First-principles data

Formula  Space group  Method  Remark  Magnetic moment per atom [Bohr magnetons per atom]
Hf<sub>36</sub>MoP<sub>17</sub>Sn<sub>18</sub>  P-3m1, #164  r2SCAN meta-GGA  -  0.0
Co2ReTe4  C2/m  r2SCAN+rVV10  -  0.0
Ce<sub>3</sub>Si<sub>4</sub>Zn<sub>4</sub>  Immm, #71  r2SCAN meta-GGA  the magnetic order is undecided  0.3
Bi<sub>3</sub>La<sub>2</sub>SnZn  P-4m2, #115  r2SCAN+rVV10  -  0.0
Co14Pd  P42/mnm  r2SCAN meta-GGA  -  1.8
Be2TeSe  I-42d  r2SCAN meta-GGA  -  0.0
HgPd<sub>12</sub>Zr<sub>3</sub>  P4/mmm, #123  r2SCAN meta-GGA  -  0.0
FeMg<sub>14</sub>O<sub>32</sub>Si<sub>8</sub>Sn  P-1, #2  r2SCAN+U  the magnetic order is undecided  0.1
geikielite (MgO<sub>3</sub>Ti)  -  HSE06 hybrid DFT  -  0.0
TaCo2B2  I4/mmm  r2SCAN meta-GGA  -  0.0
As<sub>7</sub>Ca<sub>8</sub>F<sub>8</sub>Mg<sub>8</sub>O<sub>32</sub>Si  C2, #5  r2SCANh  the magnetic order is undecided  0.0
CMg<sub>2</sub>Ni<sub>4</sub>  I4<sub>1</sub>/amd, #141  r2SCAN meta-GGA  -  0.0